| compound | space group | case | functional | result | observed |
|---|---|---|---|---|---|
| tetragonal calcium chloride (CaCl2) | P4_2/mnm | - | GGA-PBE | ρ_calc 2.11 g cm⁻³; ΔE vs. competing phases -241 meV/atom; cohesive energy (E_coh) 4.04 eV/atom | CaCl2 (Pnnm): cohesive energy 1217.4 kJ/mol (298 K, standard enthalpy of atomisation); CaCl2 (hydrophilite, Pnnm): density 2.2 g/cm³ (X-ray) |
| tetragonal LaMgIrIn4 | P4/mmm | - | r²SCAN | ρ_calc 8.03 g cm⁻³; ΔE vs. competing phases 48 meV/atom; cohesive energy (E_coh) 3.67 eV/atom; density of states at the Fermi energy 0.35 per eV per atom | - |
| orthorhombic RaLaCuSe3 | Cmcm | - | r²SCAN | ρ_calc 6.33 g cm⁻³; ΔE vs. competing phases -47 meV/atom; cohesive energy (E_coh) 4.65 eV/atom | - |
| orthorhombic Na2PdH3 | Immm | non-spin-polarized | HSE | ρ_calc 3.45 g cm⁻³ | - |
| Na4EuTe3 | I4/mcm | - | GGA-PBE | ρ_calc 4.08 g cm⁻³; ΔE vs. competing phases 140 meV/atom; cohesive energy (E_coh) 2.68 eV/atom; density of states at the Fermi energy 0.41 per eV per atom | - |
| Gd2NiMnO6 | P21/c | - | GGA-PBE | ρ_calc 7.72 g cm⁻³; ΔE vs. competing phases 1 meV/atom; cohesive energy (E_coh) 5.91 eV/atom | - |
| 8H-silicon carbide | - | - | r²SCAN | ρ_calc 3.22 g cm⁻³; ΔE vs. competing phases -297 meV/atom; cohesive energy (E_coh) 6.44 eV/atom | SiC (6H, P63mc): density 3.21 g/cm³; SiC (phase not stated): cohesive energy 1230 kJ/mol (enthalpy of atomization) |
| half-Heusler LiMgP | - | - | r²SCAN | ρ_calc 1.92 g cm⁻³; ΔE vs. competing phases -89 meV/atom; cohesive energy (E_coh) 3.13 eV/atom | - |
| LaRhTe | P63/mmc | - | r²SCAN | ρ_calc 8.31 g cm⁻³; ΔE vs. competing phases 16 meV/atom; cohesive energy (E_coh) 5.16 eV/atom; density of states at the Fermi energy 0.27 per eV per atom | - |
| tetragonal Nb2InB2 | P4/mbm | - | r²SCAN | ρ_calc 8.13 g cm⁻³; ΔE vs. competing phases 465 meV/atom; cohesive energy (E_coh) 5.74 eV/atom; density of states at the Fermi energy 0.55 per eV per atom | - |
| Lu3InC | Pm-3m | - | r²SCAN | ρ_calc 10.06 g cm⁻³; ΔE vs. competing phases -196 meV/atom; cohesive energy (E_coh) 5.31 eV/atom; density of states at the Fermi energy 0.07 per eV per atom | - |
| orthorhombic GdMo2SiC | Cmcm | - | r²SCAN | ρ_calc 7.92 g cm⁻³; cohesive energy (E_coh) 5.97 eV/atom; density of states at the Fermi energy 0.44 per eV per atom | - |